First-principles data

We ran HSE06 at r2SCAN's lattice on the complex formed by Si-site Ge and Si-site P in β-Si3N4 (charge +1, C1 symmetry, atom: the defect's P, with 4 N as neighbours) and found that its single-atom (Einstein) wavenumber (stiffest axis, with all other atoms held) is 659 cm-1.